DFT results

According to r²SCAN, Li2Si2O5 in Pbcn, no. 60 (300 K) has a lattice component of thermal conductivity (κ_l) of 8.5 W m⁻¹ K⁻¹, an isotopically pure κ_ph of 8.6 W m⁻¹ K⁻¹, a lattice thermal conductivity at a grain size of 100 nm of 5.3 W m⁻¹ K⁻¹, a thermal diffusivity α (lattice only) of 3.6 mm²/s, an isochoric heat capacity Cv of 2.38 MJ/(m³ K) and a heat-capacity-weighted anharmonic linewidth-to-frequency ratio in percent of 1.6.

According to r²SCAN+U, CoBi3O7 in Ama2, no. 40 (600 K) has a lattice component of thermal conductivity (κ_l) of 1.4 W m⁻¹ K⁻¹, an isotopically pure κ_ph of 1.4 W m⁻¹ K⁻¹, a lattice thermal conductivity at a grain size of 100 nm of 1.3 W m⁻¹ K⁻¹, a thermal diffusivity α (lattice only) of 0.46 mm²/s, an isochoric heat capacity Cv of 2.97 MJ/(m³ K) and a heat-capacity-weighted anharmonic linewidth-to-frequency ratio in percent of 7.6.

At the r²SCAN+U level, maricite FeNaPO4 (600 K) shows a lattice component of thermal conductivity (κ_l) of 2.0 W m⁻¹ K⁻¹, an isotopically pure κ_ph of 2.1 W m⁻¹ K⁻¹, a lattice thermal conductivity at a grain size of 100 nm of 1.9 W m⁻¹ K⁻¹, a thermal diffusivity α (lattice only) of 0.64 mm²/s, an isochoric heat capacity Cv of 3.21 MJ/(m³ K) and a heat-capacity-weighted anharmonic linewidth-to-frequency ratio in percent of 5.4.

At the r²SCAN level, HgCu2SiSe2S2 in C2, no. 5 (300 K) shows an a-axis lattice thermal conductivity of 1.2 W m⁻¹ K⁻¹, a κ_L along b of 1.4 W m⁻¹ K⁻¹ and a c-axis phonon thermal conductivity k_ph of 1.6 W m⁻¹ K⁻¹.